Q: What does WC give for Zr4PdPt3Ge4 (Pm) (remark: doubtful: it includes the strain energy of another functional's geometry)?
A: The mixing energy relative to ZrPtGe and ZrPdGe in the Pnma structure is -3.186 meV/atom.